{"compound": "InGaAl2O6", "space_group": "C2/c", "method": "r2SCAN", "ΔH_f [eV atom⁻¹]": -2.54}
{"compound": "Zn8Be8TiGe15N32", "space_group": "P-4", "method": "B3LYP", "ΔH_f [eV atom⁻¹]": -0.41}
{"compound": "Ba2BiInSeS4", "space_group": "Cmc2_1", "method": "r²SCAN+rVV10", "ΔH_f [eV atom⁻¹]": -1.51}
{"compound": "KBa3CdAsS3", "space_group": "R3m", "method": "r2SCAN", "ΔH_f [eV atom⁻¹]": -1.74}
{"compound": "GaSCl", "space_group": "R3m", "method": "HSE06+D3", "ΔH_f [eV atom⁻¹]": -1.05}
{"compound": "TiTa5Re10N24", "space_group": "C2/m", "method": "r2SCAN", "ΔH_f [eV atom⁻¹]": -0.55}
{"compound": "scheelite-type YVO4", "space_group": "I41/a", "method": "r2SCAN", "ΔH_f [eV atom⁻¹]": -3.28}
{"compound": "HgPdF6", "space_group": "R-3", "method": "r²SCAN+rVV10", "ΔH_f [eV atom⁻¹]": -1.56}
{"compound": "BaYCuSe3", "space_group": "Cmcm", "method": "r2SCAN", "ΔH_f [eV atom⁻¹]": -1.85}
{"compound": "KNa2Cu2AgP2", "space_group": "C2/m", "method": "r2SCAN", "ΔH_f [eV atom⁻¹]": -0.42}
{"compound": "Cd2SnO4", "space_group": "P4122", "method": "r2SCAN", "ΔH_f [eV atom⁻¹]": -1.54}
{"compound": "LiCuO2", "space_group": "P2_1/m", "method": "r²SCAN+U+rVV10", "ΔH_f [eV atom⁻¹]": -1.21}